First-principles data

## AlB4Sb3P2 (#42)
r2SCAN+rVV10 results
enthalpy of formation: 0.6 eV/atom

## ScSi2 (C2/m)
SCAN+rVV10 results
remark: doubtful: it includes the strain energy of another functional's geometry
enthalpy of formation: -0.2 eV/atom

## Y4Ag3Hg (#123)
GGA-PBEsol results
enthalpy of formation: -0.4 eV/atom

## Hg3S2Te (#9), Cc ordered phase
AM05 results
remark: doubtful: it includes the strain energy of another functional's geometry
enthalpy of formation: -0.3 eV/atom

## FrAg3S2 (#164)
HSE results
enthalpy of formation: -0.5 eV/atom

## cubic lead scandium tantalum oxide
MS2 results
remark: doubtful: it includes the strain energy of another functional's geometry
enthalpy of formation: -2.4 eV/atom

## Ca2Ag2MnNi7 (#6)
MS-PBEl results
remark: doubtful: it includes the strain energy of another functional's geometry
enthalpy of formation: 0.0 eV/atom

## Ba2ScBiO6 (#225)
RPA@r2SCAN results
enthalpy of formation: -2.7 eV/atom

## Ag3AlS4 (#121)
BLYP results
remark: doubtful: it includes the strain energy of another functional's geometry
enthalpy of formation: -0.4 eV/atom

## Tc3Si2Te6 (#163)
PET-OMat-S (machine-learned potential) results
enthalpy of formation: 0.1 eV/atom

## Pb3HgZn3S7 (R3m)
LDA results
enthalpy of formation: -0.5 eV/atom

## K2Ge2F4ICl (#6)
HSE results
remark: doubtful: it includes the strain energy of another functional's geometry
enthalpy of formation: -2.0 eV/atom

## BaHgPb (#194)
SevenNet-0 (machine-learned potential) results
enthalpy of formation: -0.5 eV/atom

## HgIn4Bi4Te (#160)
r²SCAN results
enthalpy of formation: -0.1 eV/atom

## ScZnGa (#189)
LDA results
remark: doubtful: it includes the strain energy of another functional's geometry
enthalpy of formation: -0.5 eV/atom

## RuCu11 (#12)
PET-OMat-S (machine-learned potential) results
enthalpy of formation: 0.1 eV/atom

## C12H12Cl4N2Ni (#2)
rVV10 results
enthalpy of formation: -0.3 eV/atom

## TiPt2Al5 (#10)
MACE-MPA-0 (machine-learned potential) results
enthalpy of formation: -0.6 eV/atom

## Sr4GeTeSe4 (I4/m)
r²SCAN results
enthalpy of formation: -1.8 eV/atom

## AuAgGa2 (#63)
GGA-PBEsol results
enthalpy of formation: -0.1 eV/atom

## Ti5Ga6 (#65)
GGA-PBEsol results
enthalpy of formation: -0.5 eV/atom

## AuBiOSe (#129)
GGA-PBEsol results
enthalpy of formation: -0.6 eV/atom

## HfPtGe (P63mc)
WC results
remark: doubtful: it includes the strain energy of another functional's geometry
enthalpy of formation: -0.9 eV/atom

## K2AgAsSeS3 (#8)
MACE-MPA-0 (machine-learned potential) results
enthalpy of formation: -0.5 eV/atom

## U2IrC2 (I4/mmm)
MACE-MPA-0 (machine-learned potential) results
enthalpy of formation: -0.4 eV/atom

## NbS2 (niobium(IV) sulfide) (#205)
LDA results
enthalpy of formation: -0.8 eV/atom
experimental value: NbS2 (phase not stated): formation enthalpy = -356 kJ/mol (298.15 K)

## Mg2Pb3GeSn2Te8 (#12)
PET-MAD-S 1.6 (machine-learned potential) results
enthalpy of formation: -0.5 eV/atom

## Hf2TaWCr8 (#115)
r²SCAN results
enthalpy of formation: 0.1 eV/atom

## Mn5GaAl4 (#123)
GGA-PBEsol results
enthalpy of formation: -0.2 eV/atom

## LuScNi2Ga4 (#38)
AM05 results
remark: doubtful: it includes the strain energy of another functional's geometry
enthalpy of formation: -0.7 eV/atom

## LaNi4Si (#65)
MACE-MPA-0 (machine-learned potential) results
enthalpy of formation: -0.5 eV/atom

## Co5Cu2 (#12)
GGA-PBEsol results
enthalpy of formation: 0.1 eV/atom